formula, space group, theory, "mean surface energy γ of the equilibrium morphology, with slab geometries optimised by an ML potential alone [J/m^2]", surface area contribution of the main facet family to the equilibrium morphology (slabs optimised with an ML potential alone) [%], flatness of the equilibrium crystal shape from slabs relaxed only with a machine-learned interatomic potential, "elongation ratio of the Wulff construction (ML-potential-relaxed slabs, no DFT relaxation)", Wulff shape sphericity from slabs relaxed only with a machine-learned potential
MoZnN2, "P63/mmc, no. 194", "PET-OMat, on slabs that it relaxed and DFT didn't", 1.62, 40, 1.4, 1, 0.91